Simulation summary

β-Si<sub>3</sub>N<sub>4</sub>(0001) surface with 6.0 NH<sub>2</sub>/nm² and 6.0 NH/nm², reaction Ta-N-H* + TiCl4 → Ta-N-TiCl3* + HCl (next cycle's ligand exchange; following N-H* + TaCl5 → N-TaCl4* + HCl and then N-TaCl4* + NH3 → N-TaCl3(NH2)* + HCl and then N-TaCl3(NH2)* + NH3 → N-TaCl2(NH2)2* + HCl and then N-TaCl2(NH2)2* + NH3 → N-TaCl(NH2)3* + HCl and then N-TaCl(NH2)3* + NH3 → N-Ta(NH2)4* + HCl; the grafted Ta is bonded to one NH of the surface), 1.50 nm² cell; r²SCAN+rVV10 (remark: the saddle covers only a later part of the step; charges from the smooth valence density); Bader partial charge q of the H reaction center in the transition state: 0.42 e; Bader partial charge q of the Ti reaction center in the transition state: 2.08 e; Bader partial charge q of the Cl reaction center in the transition state: -0.58 e
α-cristobalite SiO<sub>2</sub>(101) slab with 4.9 single Si–OH groups per square nanometer of surface, reaction Sn-O-H* + Ti(OMe)4 → Sn-O-Ti(OMe)3* + MeOH (next cycle's ligand exchange; following O-H* + SnCl4 → O-SnCl3* + HCl and then O-SnCl3* + H2O → O-SnCl2(OH)* + HCl and then O-SnCl2(OH)* + H2O → O-SnCl(OH)2* + HCl and then O-SnCl(OH)2* + H2O → O-Sn(OH)3* + HCl; the grafted Sn is bonded to one O and one OH of the surface), 1.63 nm² cell; r²SCAN+rVV10 (remark: other bonds change too; the starting surface has a lower form; charges from the smooth valence density); Bader partial charge q of the H reaction center in the transition state: 0.64 e; Bader partial charge q of the Ti reaction center in the transition state: 2.27 e
hydroxyl-covered α-Al<sub>2</sub>O<sub>3</sub>(0001) surface bearing 15.3 bridging OH groups nm⁻², reaction O-H* + Sb(NMe2)3 → O-Sb(NMe2)2* + HNMe2 (first ligand exchange), 1.37 nm² cell; r²SCAN+rVV10; Bader charge of reacting H (TS): 0.56 e; Bader charge of reacting Sb (TS): 1.71 e; Bader charge of reacting N (TS): -1.20 e